| Formula | Case | Functional | Remark | Result |
|---|---|---|---|---|
| gas-phase reaction BiMe2(OtBu) → BiMe2 + OtBu | - | ωB97M-V//PBE0-D3(BJ) | not checked against measurements | bond strength as the dissociation enthalpy at T = 298 K 254.4 kJ/mol; ΔG_rxn at 298 K and 1 bar 202 kJ/mol; ΔG_rxn at 500 K and 1 bar 164 kJ/mol; ΔG_rxn at 700 K and 1 bar 127 kJ/mol |
| gas-phase reaction TaEt2 → TaEt + Et | - | ωB97M-V//PBE0-D3(BJ) | - | bond strength as the dissociation enthalpy at T = 298 K 299.9 kJ/mol; ΔG_rxn at 298 K and 1 bar 243 kJ/mol; ΔG_rxn at 500 K and 1 bar 204 kJ/mol; ΔG_rxn at 700 K and 1 bar 165 kJ/mol |
| gas-phase reaction CrI2 → CrI + I | - | r²SCAN-D4//PBE0-D3(BJ) | - | bond strength as the dissociation enthalpy at T = 298 K 240.7 kJ/mol |
| gas-phase reaction SiMe3(NMe2) → SiMe2(NMe2) + Me | - | ωB97M-V//PBE0-D3(BJ) | - | bond strength as the dissociation enthalpy at T = 298 K 386.5 kJ/mol; ΔG_rxn at 298 K and 1 bar 338 kJ/mol; ΔG_rxn at 500 K and 1 bar 305 kJ/mol; ΔG_rxn at 700 K and 1 bar 272 kJ/mol |
| gas-phase reaction SiCl4(NHMe2) → SiCl4 + HNMe2 | - | PBE0-D3(BJ) | not checked against measurements | bond strength as the dissociation enthalpy at T = 298 K 20.6 kJ/mol; reaction entropy at a temperature of 298 K and a pressure of 1 bar 165 J/(mol K) |
| gas-phase reaction WMe6 → WMe5 + Me | - | CCSD(T)//PBE0-D3(BJ) | - | bond strength as the dissociation enthalpy at T = 298 K 157.1 kJ/mol |
| gas-phase reaction CoCl2(C2H4) → CoCl2 + C2H4 | - | ωB97M-V//PBE0-D3(BJ) | this method missed its lab check | bond strength as the dissociation enthalpy at T = 298 K 42.7 kJ/mol; ΔG_rxn at 298 K and 1 bar 9 kJ/mol; ΔG_rxn at 500 K and 1 bar -15 kJ/mol; ΔG_rxn at 700 K and 1 bar -39 kJ/mol |
| gas-phase reaction HfCl4(thf) → HfCl4 + THF | thf: tetrahydrofuran | r²SCAN-D4//PBE0-D3(BJ) | not checked against measurements | bond strength as the dissociation enthalpy at T = 298 K 84.8 kJ/mol |
| gas-phase reaction Hf(NMe2)3(OH) → Hf(NMe2)3 + OH | - | ωB97M-V//PBE0-D3(BJ) | not checked against measurements | bond strength as the dissociation enthalpy at T = 298 K 558.2 kJ/mol; ΔG_rxn at 298 K and 1 bar 519 kJ/mol; ΔG_rxn at 500 K and 1 bar 491 kJ/mol; ΔG_rxn at 700 K and 1 bar 465 kJ/mol |
| gas-phase reaction SiH3(nBu) → SiH3 + nBu | - | CCSD(T)//PBE0-D3(BJ) | - | bond strength as the dissociation enthalpy at T = 298 K 353.9 kJ/mol |
| gas-phase reaction RhCp(CO)(thf) → RhCp(CO) + THF | thf: tetrahydrofuran | ωB97M-V//PBE0-D3(BJ) | not checked against measurements; a ground state's spin is unsure | bond strength as the dissociation enthalpy at T = 298 K 92.9 kJ/mol; ΔG_rxn at 298 K and 1 bar 43 kJ/mol; ΔG_rxn at 500 K and 1 bar 7 kJ/mol; ΔG_rxn at 700 K and 1 bar -29 kJ/mol |
| gas-phase reaction V(NtBu)H3 → V(NtBu)H2 + H | - | CCSD(T)//PBE0-D3(BJ) | not checked against measurements | bond strength as the dissociation enthalpy at T = 298 K 239.4 kJ/mol |
| gas-phase reaction Ga(NMe2)3 → Ga(NMe2)2 + NMe2 | - | r²SCAN-D4//PBE0-D3(BJ) | not checked against measurements | bond strength as the dissociation enthalpy at T = 298 K 276.2 kJ/mol |
| gas-phase reaction Ti(NMe2)3(OH) → Ti(NMe2)3 + OH | - | ωB97M-V//PBE0-D3(BJ) | not checked against measurements | bond strength as the dissociation enthalpy at T = 298 K 471.9 kJ/mol; ΔG_rxn at 298 K and 1 bar 431 kJ/mol; ΔG_rxn at 500 K and 1 bar 402 kJ/mol; ΔG_rxn at 700 K and 1 bar 374 kJ/mol |
| gas-phase reaction TaH → Ta + H | - | PBE0-D3(BJ) | not checked against measurements; spin-orbit coupling is treated only roughly; a ground state's spin is unsure | bond strength as the dissociation enthalpy at T = 298 K 225.7 kJ/mol; reaction entropy at a temperature of 298 K and a pressure of 1 bar 82 J/(mol K) |
| the gas-phase reaction Hf(NH2)(OMe)3 → Hf(NH2)(OMe)2 + OMe | - | PBE0-D3(BJ) | not checked against measurements | bond strength as the dissociation enthalpy at T = 298 K 462.4 kJ/mol; reaction entropy at a temperature of 298 K and a pressure of 1 bar 163 J/(mol K) |